{"formula": "RhSi growth on the Si-terminated (011) surface of MnP-type RhSi (lattice parameters b < a < c) by thermal ALD with Rh(CH2CHCH2)(CO)2 first and SiH2Cl2 second", "case": "doses: 10 Pa for 2 s then 100 Pa for 10 s, with 5 s purges", "xc": "a mean-field microkinetic model on rev-vdW-DF2 (worse than guessing on published processes)", "remark": "this model missed its lab check; growth from the precursor alone may be false; the model has no sink for the precursor's carbon, so any that stays limits growth; some by-products' volatility is assumed; self-limited growth, off the film's composition, with solid C favoured; not yet steady", "net areal density of Rh atoms added per cycle at 200 °C [atoms/nm²]": 0.27, "net areal density of Si atoms added per cycle at 200 °C [atoms/nm²]": 0.016}
{"formula": "plasma-free ALD of Rh on Rh(111) with (ethylcyclopentadienyl)(1,3-cyclohexadiene)Rh(I) dosed first and N2O second", "case": "doses: 10 Pa for 2 s then 100 Pa for 10 s, with 5 s purges, chd: 1,3-cyclohexadiene", "xc": "a mean-field microkinetic model on r²SCAN+rVV10//rev-vdW-DF2 (worse than guessing on published processes)", "remark": "this model missed its lab check; the model has no sink for the precursor's carbon, so any that stays limits growth; the slab's lower magnetic state isn't used; self-limited growth", "net areal density of Rh atoms added per cycle at 400 °C [atoms/nm²]": 2.2}